{"compound": "bilayer of α-In2Se3 (fourfold side down) in AbBcA BaAcB stacking", "system": "stacking written from the bottom layer up, anion sites capitalized", "method": "rev-vdW-DF2", "remark": "not checked against measurements; rough, as the gap is nearly or fully closed; a layer's own planes slip at some shifts, so it may keep its form only by symmetry; a negative gap means that bands overlap", "calculated band gap [eV]": -0.04}
{"compound": "W (110), bare", "system": "SiH3(NSi2H6) adsorbed on a full inhibitor layer of (dimethylamino)trimethylsilane (bound by SiMe3(NMe2) → SiC5H14N* + ½ H2; 2.0 per nm²), less one molecule per cell,, cell footprint 1.48 nm², gas pressure set to 10 Pa", "method": "transition-state theory on optB88-vdW//r2SCAN+rVV10", "remark": "not checked against measurements; with estimated vibrations", "log10 of the equilibrium site occupancy (fraction of sites) by the intact molecule at 250 °C, neglecting reactions": 0.0}
{"compound": "the gas-phase dissociative electron attachment e⁻ + MoO2(OMe)2 → MoO2(OMe)⁻ + OCH3", "method": "PBE0-D3(BJ)//ωB97X-D3(BJ)", "remark": "not checked against measurements", "0 K thermochemical limit for the reaction [eV]": 2.33}
{"compound": "reaction Ir(EtCp)(cod)(g) + 1/2 Si2Cl6(g) + 4 H2(g) → IrSi(s) + cyclo[C(CHCH3)CHCHCHCH](g) + 2 C2H4(g) + C2H2(g) + 2 CH4(g) + 3 HCl(g)", "system": "cod: 1,5-cyclooctadiene", "method": "ωB97M(2) with measured sublimation enthalpies and rev-vdW-DF2's formation energy of the solid", "remark": "the same calculation in ωB97M-V missed its lab check", "ΔH(298 K) of reaction [eV]": 3.89}
{"compound": "hydrogenated amorphous silicon (a-Si:H) containing 10% hydrogen (H₁₂Si₁₀₈ supercell)", "system": "one HF molecule, at one cell's bottleneck, in a ring of 11 Si atoms, centred 1.46 Å from the nearest atom of the undisturbed glass, closest contact H to H 1.22 Å, at the transition state", "method": "r2SCAN+rVV10", "remark": "a learned potential made the glass; for the intact gas, which may also react with the glass; a lower path may be missing", "overall charge on the molecule by Bader partitioning [e]": -0.17, "separation of the bonded atoms in the molecule [angstrom]": 0.994, "max. atomic displ. (host atoms) [angstrom]": 0.69, "glass deformation energy E_def [eV]": 0.51}
{"compound": "the reaction SiHI* → SiI* + H* on Si-terminated ZrSi2(021) (axes c < a < b)", "method": "harmonic transition-state theory on RPBE//rev-vdW-DF2", "log10 of the forward rate coefficient in s⁻¹ at 200 °C": 10.9, "log10 of the forward rate coefficient in s⁻¹ at 300 °C": 11.2, "log10 of the forward rate coefficient in s⁻¹ at 400 °C": 11.5, "log10 of the reverse rate coefficient in s⁻¹ per surface site at 300 °C, for unit coverages of the reacting species": 5.4}
{"compound": "clean β-Ga₂O₃(010) surface", "system": "reaction Ga* + TaCl5(g) → [1 Ta in Ga's place, with 2 Cl adsorbed]* + GaCl3(g) at a top Ga atom (originally bonded to 3 O), 1.37 nm² surface cell", "method": "rev-vdW-DF2//r2SCAN+rVV10", "remark": "not checked against measurements; the surface is metastable, as it has a lower form", "ΔE of the conversion reaction [eV]": -4.03}
{"compound": "amorphous ZrO₂ network", "system": "one He atom, single-cell bottleneck in a ring containing 3 zirconium and 3 oxygen atoms, center-to-nearest-atom distance 1.29 Å in the pristine glass, closest approach 1.98 Å between He and O", "method": "PBE0-D3(BJ) on r2SCAN+rVV10 geometries", "remark": "not checked against measurements; a learned potential made the glass; bonds of the glass change", "permeation energy barrier ΔE_perm (top of the easiest pathway through the glass, with the free gas as zero) [eV]": 2.16, "diffusion energy barrier ΔE_diff (top of the easiest pathway through the glass, with the lowest-energy site as zero) [eV]": 2.00}
{"compound": "4H-SiC(000-1) with H on all other sites", "system": "reaction Cl* + H* → HCl(g) (recombinative desorption) at two neighbouring top atoms (C-Cl and C-H), 0.98 nm² surface cell", "method": "transition-state theory on rev-vdW-DF2//r2SCAN+rVV10", "remark": "r2SCAN+rVV10 missed its lab check on barriers; its electronic state is in doubt; the products lie above the transition state; the saddle may be that of another motion", "log10 of the rate constant in s⁻¹ at 1100 °C": 3.3, "log10 of the rate constant in s⁻¹ at 1350 °C": 5.2, "log10 of the rate constant in s⁻¹ at 1600 °C": 6.7}
{"compound": "bare (111)-oriented iridium surface", "system": "C atom (in C2H5; bonded to 3 H and C; one of 2 alike) of the adsorbed product of the step ZnEt* → Zn* + Et* (earlier: ZnEt2 dissociates at its bond to Et), adsorbed at an areal density of 0.98/nm²", "method": "r2SCAN on r2SCAN+rVV10 geometries", "remark": "the product may have lower forms", "Bader effective charge of carbon in the ground state [e]": -0.01, "atoms-in-molecules (AIM) charge on C with the core vacancy present and its charge counted [e]": -1.13, "extra electrons in the adsorbate's Bader volumes with the core hole relative to the ground state (overestimate of charge transfer)": 0.57}
{"compound": "K–Nb pair (neutral atoms, isolated)", "system": "zero of energy at infinitely separated atoms, lowest electronic state obtained", "method": "scalar-relativistic ωB97M-V", "remark": "not checked against measurements", "interaction potential at an internuclear distance of 0.6 Å [eV]": 818.3, "interaction potential at an internuclear distance of 0.7 Å [eV]": 503.7, "interaction potential at an internuclear distance of 0.8 Å [eV]": 317.0, "interaction potential at an internuclear distance of 0.9 Å [eV]": 199.2, "interaction potential at an internuclear distance of 1 Å [eV]": 128.9, "interaction potential at an internuclear distance of 1.1 Å [eV]": 86.01}
{"compound": "zincblende cadmium sulfide", "space_group": "F-43m, cubic", "system": "Cᵢ defect, growth conditions chosen to minimise the dopant's formation energy, C chemical potential 0 eV referenced to the element", "method": "r2SCAN with HSE06 band edges", "remark": "a lower state may be missing; an unsure finite-size correction; not checked against measurements", "E_form at the VBM (q = +4) [eV]": 1.80, "E_form at the VBM (q = +3) [eV]": 2.10}
{"compound": "gas-phase ion-pair formation e⁻ + Ru(allyl)Br → Ru(allyl)⁺ + Br⁻ + e⁻", "method": "CCSD(T)//ωB97X-D3(BJ)", "remark": "not checked against measurements", "0 K thermochemical limit for the reaction [eV]": 6.96}
{"compound": "gas-phase dissociative electron attachment e⁻ + SiF(OEt) → SiF + OEt⁻", "method": "r2SCAN-D4//ωB97X-D3(BJ)", "remark": "not checked against measurements", "0 K thermochemical limit for the reaction [eV]": 3.22}
{"compound": "gaseous HfO(OH)", "system": "name: hydroxooxohafnium", "method": "binary-encounter-Bethe (BEB) theory on Hartree-Fock orbitals with an ωB97M-V threshold", "remark": "not checked against measurements; Hartree-Fock's electronic state may differ from DFT's", "electron-impact ionisation rate coefficient for Maxwellian electrons at kT = 2 eV [m³/s]": 6.2e-16, "electron-impact ionisation rate coefficient for Maxwellian electrons at kT = 3 eV [m³/s]": 3.2e-15, "electron-impact ionisation rate coefficient for Maxwellian electrons at kT = 5 eV [m³/s]": 1.5e-14, "electron-impact ionisation rate coefficient for Maxwellian electrons at kT = 10 eV [m³/s]": 6.2e-14}
{"compound": "Ru (0001), bare", "system": "reaction Ta(NMe2)5 → Ta(NMe2)4* + NMe2* (Ta(NMe2)5 = pentakis(dimethylamido)tantalum) at a full inhibitor layer of acetic acid (bound by AcOH → C2H3O2* + ½ H2; 7.6 per nm²), cell footprint 1.57 nm², gas pressure set to 10 Pa", "method": "transition-state theory on optB88-vdW//r2SCAN+rVV10", "remark": "not checked against measurements; a surface atom is drawn up, over an unknown barrier; from a constrained structure, not a true saddle; its electronic state is in doubt; the top may be a constrained point on the way into the layer; with estimated vibrations", "log10(k/s⁻¹) from the adsorbed state at 250 °C": -43.2}
{"compound": "organosilicate glass (SiCOH) with one methyl group to three Si (modelled as Si30C10O55H30)", "system": "one Ne atom, at one cell's bottleneck, centred 2.05 Å from the nearest atom of the undisturbed glass, closest contact Ne to H 2.22 Å, at the transition state", "method": "r2SCAN+rVV10", "remark": "the glass is a bond-switching model", "highest harmonic normal-mode frequency of the gas species with the glass network fixed [1/cm]": 120, "2nd highest guest harmonic frequency in the frozen-host approximation [1/cm]": 60}
{"compound": "Ti substituting for Ni at the (110) twin boundary in MnP-type NiSi", "system": "one solute atom per 0.68 nm²", "method": "PBEsol", "remark": "not checked against measurements; the fracture surfaces are metastable", "change in Griffith work of interfacial separation per solute atom (Rice-Wang, negative if embrittling), solute at the energetically preferred site on either fracture surface [eV]": -0.69}
{"compound": "rock salt Zn0.67Mg0.33O with uncompensated vacancies on 6.25% of the O sites", "system": "σ = 0, single SQS configuration, Zn₃₂Mg₁₆O₄₅", "method": "PBEsol", "remark": "not checked against measurements", "lattice constant a [angstrom]": 4.238}
{"compound": "bare RuAl(110)", "system": "Cl atom (bonded to Al and 2 Ru of the surface; one of 2 alike) of reacted SiCl4 (split into Cl2Si (on Ru) and 2 × Cl (on Al and Ru)), coverage 1.00 per nm²", "method": "RPBE ΔSCF on r2SCAN+rVV10 geometries", "remark": "its lab check passed, but had no case like this; other products may be lower", "Cl 2p3/2 core-electron binding energy (CEBE) from E_F on a scale anchored to one measured line [eV]": 198.91}
{"compound": "gas-phase reaction TeCl(OEt) → TeCl + OEt", "method": "a collision-limit estimate on CCSD(T)//PBE0-D3(BJ)", "remark": "not checked against measurements; spin-orbit coupling is treated only roughly", "maximum possible log10 k∞ at 200 °C, k∞ in s⁻¹": -6.6, "maximum possible log10 k∞ at 300 °C, k∞ in s⁻¹": -2.2, "maximum possible log10 k∞ at 400 °C, k∞ in s⁻¹": 0.9}
{"compound": "Mo", "space_group": "Im-3m", "system": "Pd on Mo's site next to a vacancy of Mo, in the lowest form on its migration path", "method": "RPBE", "remark": "the same calculation in PBEsol missed its lab check", "minimum principal component of the elastic dipole tensor (positive = expansive) [eV]": -12.0, "intermediate eigenvalue of the elastic dipole tensor (positive for lattice expansion) [eV]": -9.0, "highest principal component of the elastic dipole tensor, P_max (positive for expansion of the host) [eV]": -9.0}
{"compound": "GaN(10-10) surface with one OH on every surface Ga atom and one H on every surface N atom", "system": "etch step *Ga + *OH + HBr(g) → *Ga-Br + H2O(g) (HBr turning OH into H2O), 0.99 nm² surface cell", "method": "r2SCAN+rVV10", "remark": "the saddle covers only a later part of the step; so low a frequency is only rough", "lower bound on the imaginary frequency of the transition state [1/cm]": 73}
{"compound": "aqueous reaction H2O + H14Si9 (SMILES [SiH2]1[SiH]2[SiH2][SiH]3[SiH2][SiH]1[SiH2][SiH]3[SiH2]2) → H14OSi9 (SMILES O[Si]12[SiH2][SiH]3[SiH2][SiH]([SiH2][SiH]1[SiH2]3)[SiH2]2) + H2", "system": "pure water as a continuum only, non-dissociated solutes at 1 mol/L", "method": "PBE0-D3(BJ)/SMD//B3LYP-D4", "remark": "checked against only a few measurements", "reaction free energy at 25 °C [kJ mol⁻¹]": -30.8}
{"compound": "the aqueous conversion of [Ru(C6H15NO3)(H2O)3]³⁺ (octahedral, doublet, ligand bound by 2 alcohol OH and 1 amine N, protonated at alcohol O and coordinated alcohol O ×2) to [Ru(C6H15NO3)(H2O)4]³⁺ (octahedral, doublet, ligand bound by 1 alcohol OH and 1 amine N, protonated at alcohol O ×2 and coordinated alcohol O)", "system": "balanced by liquid water; ligand, in any protonation state: triethanolamine", "method": "LC-ωPBE-D3(BJ)/SMD//B3LYP-D4 with no outer waters", "remark": "not checked against measurements", "standard free energy change ΔG° at 25 °C [kJ mol⁻¹]": 27.3}
{"compound": "α-cristobalite SiO₂(101) surface with 4.9 single silanol groups per nm²", "system": "intact adsorbed (benzene)(1,3-cyclohexadiene)ruthenium, adsorbed at an areal density of 0.61/nm²", "method": "r2SCAN on r2SCAN+rVV10 geometries", "vacuum level (VL) shift due to the adsorbate, referenced to the adsorbate-free surface [eV]": -0.50}
{"compound": "elementary step BH₃(ad) → BH₂(ad) + H(ad) on acac-modified Rh(111) (ligand density 1.3 nm⁻²)", "system": "1.57 nm² cell, acac: acetylacetonate", "method": "harmonic transition-state theory on optB88-vdW//rev-vdW-DF2", "remark": "the same calculation in rev-vdW-DF2 missed its lab check on clean surfaces' barriers; any barrier to entering the layer is left out", "log10 of the reactive sticking probability at 300 °C, assuming no blocking by the layer": 0.0}
{"compound": "gaseous Mo(NtBu)2Cl⁺", "system": "singlet, cation of: bis(tert-butylimido)chloromolybdenum", "method": "ωB97X-D3(BJ)", "net atomic charge of molybdenum in the Hirshfeld scheme [e]": 0.95, "Hirshfeld charge on each tert-butylimido ligand [e]": 0.08, "net atomic charge of chlorine in the Hirshfeld scheme [e]": -0.12}
{"compound": "amorphous 2:3:1 indium-gallium-zinc oxide", "system": "O atom (neighbours Ga at 1.84 Å (which has 3 O), In at 2.09 Å (5 O), In at 2.15 Å (6 O); 3.53 Å from the defect) at an O vacancy holding one H (charge 0; as H on metal; the missing O was bonded to 1 In and 2 Ga; nearest metals Ga at 1.9 Å, In at 1.9 Å, Ga at 2.1 Å, Ga at 3.1 Å and Ga at 3.6 Å)", "method": "HSE06 on r2SCAN geometries", "remark": "not checked against measurements; a learned potential made the glass; this form is never the stable one in HSE06", "isotropic ¹⁷O hyperfine constant a_iso [MHz]": -37.9, "smallest-magnitude principal component of the oxygen-17 hyperfine interaction [MHz]": -26.2, "intermediate-magnitude principal value of the ¹⁷O hyperfine tensor [MHz]": -26.7, "principal ¹⁷O hyperfine coupling constant of largest magnitude [MHz]": -61.0}
{"compound": "ruthenium monosilicide (RuSi)", "space_group": "Pm-3m, cubic", "system": "free-standing 1.24 nm thick (110) film, 6-atomic-layer-thick film", "method": "PBEsol on rescaled r2SCAN geometries", "remark": "this method missed its lab check on elements' work functions", "work function Φ [eV]": 5.03}
{"compound": "amorphous In-Zn oxide (In:Zn = 1:3)", "system": "O atom (neighbours Zn at 1.90 Å (which has 4 O), Zn at 1.95 Å (3 O), Zn at 2.03 Å (5 O), Zn at 2.06 Å (5 O); 3.19 Å from the defect) at an O vacancy holding one H (charge -1; as H on metal; the missing O was bonded to 1 In and 3 Zn; nearest metals Zn at 1.9 Å, Zn at 2.0 Å, Zn at 2.1 Å, In at 2.1 Å and Zn at 3.0 Å)", "method": "LAK on r2SCAN geometries", "remark": "such values missed their lab check; a learned potential made the glass; it may ionize in a larger cell; metals trap two of the electrons, and in HSE06 such forms are almost never as stable as charge +1", "¹⁷O NMR quadrupolar coupling parameter C_Q [MHz]": -2.03, "EFG tensor asymmetry": 0.24}
{"compound": "silicon (Si)", "system": "(Sb_{Si} + Cᵢ) complex, charge 0, Cs symmetry, local vibrational mode: the 2nd highest of 3, mainly a stretch of Si-C", "method": "r2SCAN", "KE(defect C)/KE(mode)": 0.75, "higher of the kinetic energy distribution (KED) fractions for the 2 silicon atoms 1.77 Å from the defect's carbon": 0.19, "fraction of the mode's kinetic energy on a Si atom 1.77 Å from the defect's C atom (smaller fraction of 2 such atoms)": 0.06, "angle between ⟨100⟩ and the displacement of the defect C atom [deg]": 12}